Calculated properties

manganous ferrite (space group #63) by DFT-HSE06 -> largest local moment 4.15 Bohr magnetons, μ_0M_s 0.00 T, E(lowest non-FM order) − E(FM) -126 meV per magnetic atom [lab value: MnFe2O4 (spinel, Fd-3m): ordered moment = 4.6 μB (powder, for Mn, 4.2 K, mean over tetrahedral A site, about 81% Mn, rest Fe, neutron diffraction), saturation magnetisation = 0.503 T (298 K)]
Lu3H2O3F (space group #44) by DFT-HSE06 -> theoretical direct band gap 5.31 eV
CaAl2S4 (space group I-4) by r2SCAN+rVV10 -> volume per atom 22.5 Å^3/atom
AlB2-type scandium diboride by DFT-r2SCAN -> ρ_calc 3.67 g cm⁻³, cohesive energy of the solid 6.37 eV atom⁻¹, density of states at the Fermi level 0.28 per eV per atom [lab value: density = 3.67 g/cm³ (AlB2 type, 298 K)]
α-caesium lead triiodide (space group #221) by r2SCAN+rVV10 -> min. optical phonon freq. (Γ point) 12 cm-1, frequency of the highest optical mode at the Γ point (LO–TO splitting included) 133 cm-1
YFe8Co4 (space group I4/mmm) by DFT-r2SCAN -> ρ_calc 7.63 g cm⁻³, decomposition energy (negative if stable) 57 meV per atom, cohesive energy of the solid 4.74 eV atom⁻¹, density of states at the Fermi level 0.59 per eV per atom
BaAlGeBi (space group #139) by DFT-PBE -> volume per atom 29.7 Å^3/atom
YAuSn (space group #160) by r2SCAN+rVV10 -> ΔEf -0.92 eV atom⁻¹
LuHfRh2 (space group #225) by DFT-PBE -> ΔEf -0.86 eV atom⁻¹
RbOH·3H2O (space group #8) by r2SCAN+rVV10 -> volume per atom 9.0 Å^3/atom
LiN (space group P4/mmm) by DFT-r2SCAN -> magnetic moment 0.00 μ_B/atom
Cs2VBr6 (space group #139), bands: r2scan by constrained RPA (on r2SCAN's bands without spin) -> on-site Coulomb repulsion U in the frontier d bands from constrained RPA 3.3 eV, cRPA Hund's coupling J for the frontier d bands 0.40 eV, frontier d-band interaction-to-bandwidth ratio U/W (cRPA) 10.26, interionic electron-transfer cost normalised to the hopping-induced spread of the orbitals 7.63
Fe2Mo3N6 (space group #193) by DFT-r2SCAN -> volume per atom 10.2 Å^3/atom
CaAl3GeS5 (space group P-3m1) by DFT-r2SCAN -> ΔEf -1.26 eV atom⁻¹
TiGeSiO6 (space group #46) by DFT-HSE06 -> theoretical VBM–CBM gap 6.06 eV
LiCa2VN3 (space group #12) by DFT-HSE06 -> theoretical direct band gap 1.82 eV
Co2VSi (space group Fm-3m) by DFT-PBE -> magnetic moment 0.74 μ_B/atom
Cs2KAlSb2 (space group #72) by DFT-PBE -> volume per atom 42.8 Å^3/atom
HfN2 (space group P63/mmc), start: r²SCAN by GW (G0W0 from r2SCAN) -> theoretical VBM–CBM gap 2.51 eV
MoSbF8 (space group #12) by r2SCAN+U -> theoretical direct band gap 1.52 eV
V3ClF5 (space group #65) by DFT-r2SCAN -> largest local moment 2.27 Bohr magnetons, μ_0M_s 0.00 T, E(lowest non-FM order) − E(FM) -4 meV per magnetic atom
Ni2ZnGaGe (space group P3m1) by DFT-r2SCAN -> bulk modulus B 142 GPa
Li6Ge2O7 (space group #15) by DFT-HSE06 -> theoretical direct band gap 3.83 eV
Co(OH)2 (space group P-3m1) by DFT-r2SCAN -> spin polarisation of the current along its most favourable direction 0.0 %, max. AM spin splitting 0.00 eV, mean altermagnetic spin-splitting energy ⟨ΔE⟩ 0.000 eV
Cs2TlSrBr5 (space group #36) by DFT-r2SCAN -> ΔEf -1.92 eV atom⁻¹
AgAuO2 (space group I41/amd) by r2SCAN+rVV10 -> theoretical VBM–CBM gap 0.14 eV
Sr3Lu2O5Cl2 (space group #139) by DFT-r2SCAN -> ρ_calc 5.84 g cm⁻³, decomposition energy (negative if stable) 55 meV per atom, cohesive energy of the solid 5.86 eV atom⁻¹
SrCu2Sn2 (space group #139) by DFT-r2SCAN -> ΔEf -0.35 eV atom⁻¹
Na2MnF5 (space group #15) by r2SCAN+U -> ΔEf -2.95 eV atom⁻¹
Li2CdGe (space group #139) by DFT-r2SCAN -> volume per atom 16.5 Å^3/atom
Sc3NiPd2Ga3 (space group #189) by DFT-r2SCAN -> ΔEf -0.82 eV atom⁻¹
MnHfN2 (space group #13) by DFT-r2SCAN -> ΔEf -1.29 eV atom⁻¹